Simulation summary

Compound	Symmetry	Case	Theory	Remark	Result	experiment
ordered HfSb0.5As0.25P0.25	P-3m1	-	SevenNet-0 (machine-learned potential)	-	formation energy per atom -0.9 eV atom⁻¹	-
HfMoTa2Si4 (hafnium molybdenum tantalum silicide)	Pmmm	-	HSE	-	N(E) within ~0.2 eV of EF 0.385 states/eV per atom	-
HfVSe3Te	Pm	on the lattice of HfTaSe3Te	HSE	-	theoretical energy gap 0.0 eV	-
BiNbO4	Cmc21	-1% uniaxial strain along [100]	HSE	-	theoretical energy gap 3.8 eV	unstrained BiNbO4 (phase not stated): band gap 2.6 eV
carbon bisulfide	Pa-3	-	r2SCAN+rVV10	-	hole effective mass (harmonic mean over directions) 1.602 mₑ; GH 3.54 GPa; Young's modulus E in the Hill approximation 9.17 GPa; elastic stiffness constant C11 10.89 GPa; elastic stiffness constant C12 5.73 GPa	-
Gd3Se2F4	I4/mmm	-	r²SCAN	-	elastic stiffness constant C11 154.5 GPa; elastic stiffness constant C12 66.68 GPa; elastic stiffness constant C13 55.42 GPa; elastic stiffness constant C33 128.0 GPa; elastic stiffness constant C44 -14.47 GPa	-
La3Te4 (lanthanum telluride)	I-43d	under uniaxial strain of +2% in the [110] direction	r²SCAN	-	N(E) within ~0.4 eV of EF 0.785 states/eV per atom; strain energy 2.132 meV/atom; applied uniaxial stress (σ > 0 for tension) 0.898 GPa	-
In3Al2N2As3	R3m	-	HSE	-	N(E) within ~0.2 eV of EF 0.054 states/eV per atom	-
Au2CoSn	F-43m	-	AM05	-	total magnetic moment per atom 0.3 Bohr magnetons per atom	-
MnFe3Pt3Ni	Pmm2	-	v2-sregTM	-	theoretical energy gap 0.0 eV	-
LiScTaCoCu2Al3	Pm	under biaxial strain of -1.6% in the (001) plane	GGA-PBEsol	-	N(E) within ~0.2 eV of EF 0.703 states/eV per atom; strain energy 3.702 meV/atom; mean in-plane stress σ∥ (positive = tensile) -2.539 GPa	-
Mg4CdZnS6 (magnesium cadmium zinc sulfide)	P2/m	-	optB88-vdW	-	volume 18 A^3/atom	-
AgPbSeF	P4/nmm	under biaxial strain of -2% in the (001) plane	r2SCAN+rVV10	-	hole effective mass (harmonic mean over directions) 0.819 mₑ	-
In4GaP4Bi	R3m	under biaxial strain of -3% in the (0001) plane	r²SCAN	-	theoretical energy gap 0.0 eV	-
L12 NbRu3	Pm-3m	-	MACE-MPA-0 (machine-learned potential)	-	GH 98.31 GPa; Young's modulus E in the Hill approximation 260.5 GPa; elastic stiffness constant C11 343.3 GPa; elastic stiffness constant C12 200.2 GPa; elastic stiffness constant C44 121.6 GPa; isotropic Poisson ratio (VRH) 0.325	-
ordered PbZr0.5Ti0.5O3	Pmm2	+1.5% (001) biaxial strain, out-of-plane dimension fixed	LDA	doubtful	average electron effective mass 0.48 mₑ	-
GaTeS	P2_1/c	-	revTPSS	doubtful	N(E) within ~0.4 eV of EF 0.147 states/eV per atom	-
CsNaPo	P4/nmm	-	r²SCAN	-	average electron effective mass 0.20 mₑ	-
cubic caesium lead bromide	-	under uniaxial strain of -3% in the [001] direction	GGA-PBEsol	-	average electron effective mass 0.18 mₑ	-
In-Sn compound InSn2	I4/mmm	-	LDA	-	formation energy per atom 0.0 eV atom⁻¹	-
UCoGa	P-62m	-	GAM	doubtful	volume 17 A^3/atom	-
Rb2PbBr2I2	I4/mmm	-	HSE	-	volume 47 A^3/atom	-
Sr4Te3 (strontium telluride)	R-3m	under uniaxial strain of -2.4% in the [1-100] direction	r²SCAN	-	a-axis lattice constant 4.598 Å; c-axis lattice parameter 46.29 Å; crystal density 4.244 g cm⁻³; average nearest-neighbor distance 3.312 Å; distance from strontium to the closest atom in its first coordination shell 3.304 Å; longest Sr bond length in the first coordination shell 3.343 Å	-
RbAgC2 (rubidium silver carbide)	P4_2/mmc	at the lattice parameters of CsAgC2	mBJ	doubtful	hole effective mass (harmonic mean over directions) 3.073 mₑ	-